Simulation summary

- VWC₂ in Imm2: r2SCAN (remark: doubtful: the cells may be in different spin or electronic states, so their differences needn't come from the stated change) energy relative to the composition-weighted average of VC and WC in their P-6m2 forms 32.69 meV/atom